r2SCAN meta-GGA predicts that the (100) surface of In3PAs2 [I-4m2] (6.4 Å film) has an IP of 5.19 eV.

r2SCAN+D3(BJ) predicts that the (0001) surface of hcp La [P63/mmc] (15.2 Å film) has a workfunction of 3.19 eV. When La (A3 (hexagonal), P63/mmc) is measured, the work function is 3.3 eV (thermionic emission).

DFT (PBEsol) predicts that a (100) slab of GeSi<sub>3</sub>TaTi [C2] (6.3 Å thick) has an E<sub>surf</sub> of 2.11 J/m².

PBE+D3(BJ) predicts that a neutral vacant In site (site 1 of 4) in In<sub>4</sub>SSe<sub>3</sub> [P3m1] (32-atom supercell) has a mean outward displacement of first-shell atoms from the defect site of -0.760 Å and a maximum displacement of a host atom from its unrelaxed position of 1.208 Å.

DFT (PBE) gives a (010) slab of SnO<sub>2</sub> (stannic oxide) (~12 Å thick) a lattice parameter along the a axis of 4.778 Å, a unit-cell edge length b of 5.293 Å, a ⟨d<sub>NN</sub>⟩ of 2.038 Å and a thickness excluding van der Waals radii of 10.60 Å.

PBE0@PBE predicts that a (110) slab of cubic aluminum arsenide (10.1 Å thick) has a computed minimum direct band gap of 2.615 eV. Measurements on bulk AlAs (F-43m) find a smallest direct gap of 3.02 eV (300 K).

PBEsol+D3(BJ) gives a (110) film of SnSeS (about 8 Å thick ({100} on the underlying cubic axes), with Te for the outermost S) an EA of 5.00 eV.

DFT (PBE) predicts that a neutral vacant Al site in indium gallium aluminum antimonide InGaAlSb<sub>3</sub> [P3m1] (24-atom cell, chemical potentials of the pure elements) (remark: doubtful) has a formation enthalpy of 1.90 eV.

SevenNet-0 (machine-learned potential) gives a neutral Pb-on-Se antisite defect in rock-salt lead(II) selenide [Fm-3m] (supercell size: 32 atoms, chemical potential limit: Pb-rich) a formation enthalpy of 0.65 eV.

AM05 gives intermetallic LiAuSn<sub>2</sub> [P-3m1] a density of states within about 0.4 eV of the Fermi energy of 0.353 states/eV per atom.

DFT (PBEsol) gives Pd substituting for Co (12-fold site) in Mn2Co21B6 [Fm-3m] (1 in 21) a density of states within about 0.4 eV of the Fermi energy of 1.133 states/eV per atom, a DOS spin polarization near E<sub>F</sub> of -20.40 %, a total spin moment m<sub>s</sub> of the cell of 24.17 μ_B and a largest on-site spin moment of 2.515 μ_B.

DFT-LDA predicts that a neutral Se-on-As antisite defect (4-fold site) in As<sub>2</sub>Sc<sub>2</sub>Se<sub>2</sub>Zr [Pmmm] (28-atom supercell) has a density of states within about 0.4 eV of the Fermi energy of 0.327 states/eV per atom.

rigid-ion Morse (force field) predicts that a (100) slab of magnesium zinc oxide MgZn<sub>3</sub>O<sub>4</sub> [Imm2] (6.9 Å thick) has an E<sub>surf</sub> of 1.14 J/m².

r2SCAN meta-GGA predicts that a neutral vacant Ge site (next to 1 Ge and 3 Sn) in tin germanide SnGe [P-3m1] (32-atom supercell) has a density of states within about 0.4 eV of the Fermi energy of 0.164 states/eV per atom.

DFT (PBEsol) gives N substituting for O (next to 2 Zr) in Pb2ZrTiO6 [Amm2] (8.33% N) a lattice parameter along the a axis of 7.965 Å, a unit-cell edge length b of 5.786 Å, a length of lattice vector c of 5.912 Å, an average of the 2 shortest interatomic distances from the doping site of 2.146 Å and a volume change per atom of 0.249 %.

DFT (PBE) predicts that a (10-10) slab of K<sub>2</sub>PtF<sub>6</sub> (potassium hexafluoroplatinate(IV)) [P-3m1] (5.1 Å thick) has an IP of 5.56 eV.